{"compound": "rhombohedral perovskite potassium niobate", "method": "PBEsol", "remark": "doubtful", "mh* (harmonic average over directions) [m0]": 1.603}
{"compound": "ordered InP₀.₂₅Sb₀.₇₅", "space_group": "#25", "method": "PBEsol", "unit-cell edge length a [Å]": 4.493, "unit-cell parameter b [Å]": 9.007, "unit-cell parameter c [Å]": 6.347, "mass density [g/cm^3]": 5.531, "average nearest-neighbour interatomic distance [Å]": 2.690}
{"compound": "Se4 Te2 Zr3", "space_group": "#156", "method": "PET-OMAD-S (machine-learned potential)", "remark": "doubtful: it includes the strain energy of another functional's geometry", "ΔHf [eV atom⁻¹]": -1.2}
{"compound": "Zr2Nb3C2N3", "space_group": "R3m", "system": "-1% biaxial strain in the (11-20) plane", "method": "r2SCAN", "unit-cell parameter c [Å]": 38.60, "mass density [g/cm^3]": 7.695, "average nearest-neighbour interatomic distance [Å]": 2.215, "distance from niobium to the closest atom in its first coordination shell [Å]": 2.180, "distance from niobium to the furthest atom in its first coordination sphere [Å]": 2.306, "(112̄0) out-of-plane strain [%]": 0.665}
{"compound": "calcium cadmium phosphide CaCd₂P₂", "space_group": "#164", "system": "pressure: 6 GPa", "method": "PBEsol", "ΔV/V [%]": -7.690}
{"compound": "As2 Cs2 Fe1 O7", "space_group": "#9", "method": "PBE+U", "ΔHf [eV atom⁻¹]": -1.9}
{"compound": "Hf3 N8 Si3", "space_group": "#44", "system": "pressure: 4 GPa", "method": "HSE06@PBE", "calculated direct band gap [eV]": 3.410}
{"compound": "palladium platinum telluride PdPt₃Te₄", "space_group": "#8", "system": "(010) plane strained biaxially by +1%", "method": "PBE+D3(BJ)", "unit-cell edge length a [Å]": 13.34, "unit-cell parameter b [Å]": 3.941, "unit-cell parameter c [Å]": 6.939, "mass density [g/cm^3]": 11.11, "average nearest-neighbour interatomic distance [Å]": 2.606, "distance from palladium to the closest atom in its first coordination shell [Å]": 2.615}
{"compound": "potassium lanthanum tin oxide KLaSn₂O₆", "space_group": "#123", "system": "initial space group Cm", "method": "r2SCAN", "ΔHf [eV atom⁻¹]": -2.4}
{"compound": "magnesium cadmium zinc sulfide MgCd₃Zn₂S₆", "space_group": "#156", "system": "uniaxially strained by +0.75% along [11̄00]", "method": "HSE06@PBE", "calculated bandgap [eV]": 2.3}
{"compound": "AlN", "system": "sheet, -1.6% biaxial strain in its plane", "method": "HSE06", "calculated bandgap [eV]": 4.1}
{"compound": "rutile tin dioxide", "system": "(110) plane strained biaxially by +1.2%", "method": "PBEsol", "lowest q = 0 optical phonon frequency ν_opt (minus sign if imaginary) [cm-1]": 116.2}
{"compound": "ordered Cd₀.₅Zn₀.₅Te", "space_group": "#156", "system": "uniaxially strained by +0.75% along [112̄0]", "method": "PBE0@PBE", "calculated bandgap [eV]": 2.2}
{"compound": "ruthenium germanide Ru₃Ge", "space_group": "#221", "method": "PBE+rVV10L", "remark": "doubtful", "magnetic moment per atom [μB/atom]": 0.1}
{"compound": "β-quartz silica", "method": "revPBE", "energy per atom referenced to the P41212 structure [meV per atom]": 16.49}
{"compound": "ordered Ge₀.₃Si₀.₇", "space_group": "#160", "system": "(010) plane strained biaxially by +1.6%", "method": "PBEsol", "calculated direct band gap [eV]": 0.760}
{"compound": "ordered Sn₀.₄Ge₀.₂Si₀.₄", "space_group": "#160", "system": "(0001) plane strained biaxially by +1%", "method": "PBEsol", "calculated bandgap [eV]": 0.0}
{"compound": "ScGe2SbTe5", "space_group": "P3m1", "system": "-0.5% uniaxial strain along [1-100]", "method": "rev-vdW-DF2", "mean atomic volume [Å^3/atom]": 29}
{"compound": "ordered Sn₀.₅Ge₀.₅Se", "space_group": "#36", "system": "(100) plane strained biaxially by +2.4%", "method": "optB86b-vdW", "calculated bandgap [eV]": 0.3}
{"compound": "O2 Pb1 Sb1", "space_group": "#194", "method": "LDA", "remark": "doubtful: it includes the strain energy of another functional's geometry", "ΔHf [eV atom⁻¹]": -1.0}
{"compound": "Li2TaNbO6", "space_group": "C2", "method": "LDA", "electron effective mass m* [m0]": 1.36}
{"compound": "ordered ZrS₀.₅Se₁.₅", "system": "isolated sheet", "method": "PBEsol", "average nearest-neighbour interatomic distance [Å]": 2.598, "thickness d from the bottommost to the topmost atom [Å]": 3.366, "unit-cell edge length a [Å]": 3.611, "unit-cell parameter b [Å]": 6.252, "avg. NN distance at the Zr site (6 neighbors) [Å]": 2.663}
{"compound": "intermetallic AgInSn₂", "space_group": "#187", "system": "uniaxially strained by -3% along [112̄0]", "method": "LDA", "remark": "doubtful", "DOS within ~0.2 eV of EF [states/eV per atom]": 0.427, "ΔE vs. the undeformed cell [meV per atom]": 1.468}
{"compound": "lithium gadolinium lanthanum silicide Li₂GdLaSi₃", "space_group": "#63", "method": "PBE+U", "ΔHf [eV atom⁻¹]": -0.6}